Calculated properties

PET-OMAD-S (machine-learned potential) gives the (100) surface of In5P3Sb2 [I-4m2] (8.7 Å film) a surface formation energy of 0.5 J/m2.

vdW-DF-cx gives the (010) surface of TiPdSi2 [P21/m] (3.5 Å film) (remark: doubtful: it includes the strain energy of another functional's geometry) a surface formation energy of 1.7 J/m2.

LDA gives the (110) surface of PdSe2 [Pa-3] (6.6 Å film) (remark: doubtful: it includes the strain energy of another functional's geometry) a surface formation energy of 0.8 J/m2.

PBEsol gives a (101̄0) slab of wurtzite cadmium(II) selenide (14.9 Å film) a surface formation energy of 0.3 J/m2.

revPBE predicts that a (110) slab of NiSi₂ (nickel disilicide) [Fm3̄m, #225] (13.5 Å film) (remark: doubtful: it includes the strain energy of another functional's geometry) has a surface formation energy of 1.0 J/m2.

PET-MAD-S 1.6 (machine-learned potential) predicts that a (112̄0) slab of Ga₂NAs [R3m, #160] (7.1 Å film) has a surface formation energy of 0.3 J/m2.

PBE predicts that a (100) slab of TiNbO₄ [Cmmm, #65] (9.9 Å film) (remark: doubtful: it includes the strain energy of another functional's geometry) has a surface formation energy of 0.7 J/m2.

PET-OMat-S (machine-learned potential) gives a (101̄0) slab of PbCdSSe [P6₃mc, #186] (3.6 Å film) a surface formation energy of 0.2 J/m2.

PBEsol predicts that the (001) surface of rock-salt PbTe [Fm-3m] (19.3 Å film) has a surface formation energy of 0.2 J/m2.

r²SCAN gives a (001) slab of ZrOSe [P2₁3, #198] (11.6 Å film) a surface formation energy of 1.3 J/m2.

r²SCAN gives a (112̄0) slab of CuPt-ordered In₀.₅Ga₀.₅Sb [R3m, #160] (4.5 Å film) a surface formation energy of 0.4 J/m2.

MACE-MPA-0 (machine-learned potential) predicts that the (100) surface of FeCoB2 [I-4m2] (7.3 Å film) has a surface formation energy of 2.7 J/m2.

PBE predicts that a (110) slab of zinc-blende indium monoantimonide (14.1 Å film) has a surface formation energy of 0.4 J/m2.

EAM (force field) gives the (010) surface of Fe3PtPdNi [Amm2] (7.4 Å film) a surface formation energy of 2.0 J/m2.

PBEsol gives a (110) slab of Li₂AgCd [F4̄3m, #216] (6.9 Å film) a surface formation energy of 0.8 J/m2.

PET-OMat-S (machine-learned potential) predicts that a (110) slab of MgLiBi [F4̄3m, #216] (9.3 Å film) (remark: doubtful: the cells may differ in a second way, such as a distortion that only some of them made, so their differences needn't come from the stated change) has a surface formation energy of 0.0 J/m2.

PET-OMat-S (machine-learned potential) gives a (101̄0) slab of HfN (hafnium(III) nitride) [P6₃/mmc, #194] (5.5 Å film) a surface formation energy of 1.5 J/m2.

PET-OMAD-S (machine-learned potential) predicts that the (11-20) surface of In3AsSb2 [P3m1] (6.8 Å film) has a surface formation energy of 0.4 J/m2.

optB86b-vdW predicts that the (11-20) surface of InGaNAs [P3m1] (7.5 Å film) (remark: doubtful: it includes the strain energy of another functional's geometry) has a surface formation energy of 0.6 J/m2.

PBE predicts that a (112̄0) slab of beta-disodium disulfide (11.3 Å film) has a surface formation energy of 0.4 J/m2.

SevenNet-0 (machine-learned potential) gives a (010) slab of ordered Hf₀.₅Ti₀.₅Si [Pmc2₁, #26] (15.3 Å film) a surface formation energy of 2.1 J/m2.

PW91 predicts that the (010) surface of α-V2O5 [Pmmn] (11.6 Å film) (remark: doubtful: it includes the strain energy of another functional's geometry) has a surface formation energy of 0.6 J/m2.

PET-OMat-S (machine-learned potential) gives the (001) surface of B20 CoGe [P213] (7.0 Å film) a surface formation energy of 1.3 J/m2.

TPSS predicts that a (100) slab of ordered Hf₀.₅Ti₀.₅O₂ [Pmn2₁, #31] (7.8 Å film) (remark: doubtful: it includes the strain energy of another functional's geometry) has a surface formation energy of 0.5 J/m2.